Computed values

## reaction Mo((CH3)3CN)2(N(CH3)2)2* → Mo(CH3C(CH2)(CH3)N)((CH3)3CN)(N(CH3)2)2* + H* on Si-terminated tetragonal MoSi2(112) precovered with 4.8 Cl per nm², simulation cell of 1.65 nm² in the surface plane
harmonic transition-state theory on RPBE//rev-vdW-DF2 results
remark: the surface itself rearranges; the layer rearranges into a higher form than its reference, and a lower one may exist; may be too fast, as any rise to the separated fragments isn't counted
log10 of the reaction probability per collision from the gas (300 °C, if the layer doesn't block it): -56.2

## reaction Ru(EtCp)(dmpd)* → Ru(dmpd)* + (EtCp)* on Ru(10-15) precovered with 5.9 NH per nm², 1.69 nm² cell, dmpd: 2,4-dimethylpentadienyl
harmonic transition-state theory on r²SCAN+rVV10//rev-vdW-DF2 results
remark: the same calculation in rev-vdW-DF2 missed its lab check on clean surfaces' barriers; the layer rearranges into a higher form than its reference, and a lower one may exist; the barrier may be far too high, as the path may not begin at the reactant's lowest pose; the saddle has no imaginary mode on a rigid slab; the search may have missed a lower arrangement of the layer; may be too fast, as any rise to the separated fragments isn't counted
log10 of the forward rate constant in s⁻¹ (200 °C): 8.7
log10 of the forward rate constant in s⁻¹ (300 °C): 9.5
log10 of the forward rate constant in s⁻¹ (400 °C): 10.0